Simulation summary

* C49 zirconium disilicide(001) slab, t_film = 7.4 Å: DFT (PBE) density of states within about 0.2 eV of the Fermi energy 0.405 states/eV per atom
* Al₆YLa(11-20) slab (space group P-6m2, hexagonal), t_film = 6.4 Å: r2SCAN meta-GGA density of states within about 0.2 eV of the Fermi energy 0.692 states/eV per atom
* MnCsP(100) slab (space group P4/nmm, tetragonal), t_film = 9.5 Å: DFT (PBEsol) density of states within about 0.2 eV of the Fermi energy 0.656 states/eV per atom, spin polarization P close to the Fermi level -17.54 %, highest spin moment of any atom 2.527 Bohr magnetons
* ordered Sn₀.₅Ge₀.₅ (space group P6₃/mmc, hexagonal): r2SCAN meta-GGA (remark: doubtful) density of states within about 0.2 eV of the Fermi energy 0.458 states/eV per atom
* MnP-type palladium monogermanide(001) slab, t_film = 9.3 Å: DFT (PBE) density of states within about 0.2 eV of the Fermi energy 0.485 states/eV per atom
* GdS (space group Fm-3m), (110) surface, 7.8 Å film: r2SCAN meta-GGA (remark: not the ground state; doubtful) density of states within about 0.2 eV of the Fermi energy 0.554 states/eV per atom, spin polarization P close to the Fermi level 22.96 %
* SnCuO₂ (space group P4mm, tetragonal), sheet, layer count 1: DFT-LDA (remark: doubtful) density of states within about 0.2 eV of the Fermi energy 0.243 states/eV per atom
* Co₂Rh(10-10) slab (space group P-3m1, trigonal), t_film = 4.5 Å: DFT (PBEsol) density of states within about 0.2 eV of the Fermi energy 1.444 states/eV per atom, spin polarization P close to the Fermi level -29.89 %, highest spin moment of any atom 1.871 Bohr magnetons
* Tl₃Th(111) slab (space group Pm-3m, cubic), t_film = 5.5 Å: r2SCAN meta-GGA density of states within about 0.2 eV of the Fermi energy 0.992 states/eV per atom
* NiPdGe₂(010) slab (space group P2₁/m, monoclinic), t_film = 3.6 Å: DFT (PBE) density of states within about 0.2 eV of the Fermi energy 0.621 states/eV per atom
* SnHfGe2 (space group R3m), (11-20) surface, 17.4 Å film: DFT (PBE) (remark: doubtful: the cells may differ in a second way, such as a distortion that only some of them made, so their differences needn't come from the stated change) density of states within about 0.2 eV of the Fermi energy 0.450 states/eV per atom
* Mo₂W(001) slab (space group Fmmm, orthorhombic), t_film = 19.9 Å: r2SCAN meta-GGA density of states within about 0.2 eV of the Fermi energy 0.636 states/eV per atom